Computed values

Calculations on substitutional As on the S site (next to 3 Hf) in HfZrS$_{2}$Se$_{2}$ (P3m1) (1-in-8 replacement) with DFT-PBE yield a computed electronic gap between occupied and empty levels of 0.000 eV.
Calculations on substitutional Bi on the Se site in beta-gallium selenide (P6$_{3}$/mmc) (25% Bi doping, -0.8% biaxial strain in the (0001) plane) with optB88-vdW yield a computed electronic gap between occupied and empty levels of 0.000 eV.
Calculations on substitutional Si on the Ga site (site 1 of 2) in InGa$_{2}$Al$_{3}$N$_{6}$ (P3m1) (dopant: Si, 25%) with DFT-PBE yield a computed electronic gap between occupied and empty levels of 0.000 eV.
Calculations on a neutral Te vacancy in rock-salt PbTe (Fm-3m) (32-atom cell) with RPBE yield a computed electronic gap between occupied and empty levels of 0.198 eV.
With DFT-PBEsol, we obtain for I substituting for Te in Sn2SeTe (R-3m) (12.5% I) a computed electronic gap between occupied and empty levels of 0.000 eV.
Calculations on Bi substituting for Ge (next to 3 Ge and 1 Si) in SiGe (P21/m) (under +2% of biaxial strain in the (001) plane ({110} on the underlying cubic axes), 1 in 16) with GFN1-xTB (tight binding) yield a computed electronic gap between occupied and empty levels of 0.000 eV.
With r2SCAN+rVV10, we obtain for substitutional I on the Se site in 2H-MoSSe (P6$_{3}$mc) (25% I doping, +1.5% biaxial strain in the (0001) plane) a computed electronic gap between occupied and empty levels of 0.000 eV.
With DFT-PBEsol, we obtain for substitutional Tl on the Sn site in PbSnTe$_{2}$ (R-3m) (dopant: Tl, 25%) a computed electronic gap between occupied and empty levels of 0.000 eV.